crystal; space group; method; result
Ba3Au4P2; C2/m; r2SCAN+rVV10; "Ba 5d contribution to N(EF) in states per eV per Ba atom 0.18; Au 5d contribution to N(EF) in states per eV per Au atom 0.048; P 3p contribution to N(EF) in states per eV per P atom 0.22"
Nb₈Ru; I4/mmm; DFT (r2SCAN); calculated electronic band gap 0.0 eV
SrVO₃Cl; Pnma; r2SCAN shifted to the HSE06 gap; "refractive index along the a axis at 589 nm 2.00; nb(589 nm) 2.15; nc(589 nm) 2.07"
W₂CoP₃; C2/m; DFT (r2SCAN); "W 5d orbital occupancy per atom 5.2; centre of gravity of the occupied W 5d states with respect to the Fermi energy -3.57 eV; Co 3d orbital occupancy per atom 7.9; centre of gravity of the occupied Co 3d states with respect to the Fermi energy -2.26 eV; P 3p orbital occupancy per atom 3.5; centre of gravity of the occupied P 3p states with respect to the Fermi energy -4.90 eV"
TlF3; Pnma; hybrid DFT (HSE06); calculated electronic band gap 3.3 eV
Mg2Ag3Au2; C2/m; DFT (r2SCAN); "shear modulus μ 31.2 GPa; tensile modulus 84.5 GPa; Poisson's ratio σ 0.35; calculated density 10.4 g cm⁻³; bulk modulus (K) 96.9 GPa; universal anisotropy index (5G_V/GR + KV/KR − 6) 2.2"
AgHg₂InSe₄; I4̄2m; r2SCAN+rVV10; "Ag 4d contribution to N(EF) in states per eV per Ag atom 0.003; Hg 5d contribution to N(EF) in states per eV per Hg atom 0.001; In 5s contribution to N(EF) in states per eV per In atom 0.00; In 5p contribution to N(EF) in states per eV per In atom 0.00; Se 4p contribution to N(EF) in states per eV per Se atom 0.004"
HgScBr3; R-3; r2SCAN+rVV10; "electron density-of-states effective mass 9.1 m₀; effective density of states in the conduction band at 300 K 6.9e+20 per cm³; E_CB2 − E_CB1 0.01 eV; effective mass of holes 0.93 m₀; mdh* 1.3 m₀; hole effective density of states (Nv) at 300 K 3.9e+19 per cm³"
KHg₂F₈; P1̄; hybrid DFT (HSE06); "highest Hg on-site moment magnitude within atom-centered spheres 0.18 Bohr magnetons; highest F on-site moment magnitude within atom-centered spheres 0.10 Bohr magnetons"
UO₂At; Cmcm; r2SCAN+rVV10 shifted to the HSE06 gap; "calculated energy difference ΔE (absorption onset minus band gap) 0.54 eV; E_onset (direct absorption, α = 10/μm) 1.95 eV; coefficient of direct absorption for 589 nm light 17 per μm; ideal solar cell efficiency for a 0.5 μm thick absorber with direct absorption only 20.0 %"
Cs₂NaEuF₆; Fm3̄m; r2SCAN shifted to the HSE06 gap; "refractive index in the long-wavelength limit 1.45; electronic dielectric constant 2.09; RI at 589 nm 1.45; Abbe coefficient 120; E_onset (direct absorption, α = 1/μm) 5.27 eV; calculated energy difference ΔE (absorption onset minus band gap) 0.07 eV"
RbCmW₂O₈; C2/c; hybrid DFT (HSE06); calculated electronic band gap 5.0 eV
AuCu3-type TbTl₃; -; DFT (r2SCAN); "unscreened Drude ħω_p 6.42 eV; lowest plasmon frequency 10.99 eV; −ε′/ε″ (633 nm) 0.96; fraction of incident sunlight absorbed by an opaque specimen 24 %; VLT (10 nm film) 24 %; mean ε2 over 800–2500 nm (interband only, no Drude term) 49"
PdPt₆Cu; Fm3̄m; DFT (r2SCAN); "mean Pd Bader volume 13.2 Å³; mean Pt Bader volume 15.8 Å³; mean Cu Bader volume 10.1 Å³"
GaPaV₂O₈; Cmmm; DFT (r2SCAN); "mean atoms-in-molecules (AIM) charge on Ga 2.04 e; mean atoms-in-molecules (AIM) charge on Pa 3.02 e; mean atoms-in-molecules (AIM) charge on V 2.20 e; mean atoms-in-molecules (AIM) charge on O -1.18 e"
Nb₂CuZn; P4/mmm; DFT (r2SCAN); "principal EFG component Vzz at the Nb site 3.96 ×10²¹ V/m²; EFG asymmetry (Nb) 0.00; modulus of the niobium nuclear quadrupole coupling e²Qq/h 30.6 MHz; highest ν_NQR(Nb) 5.10 MHz; principal EFG component Vzz at the Cu site -3.09 ×10²¹ V/m²; EFG asymmetry (Cu) 0.00"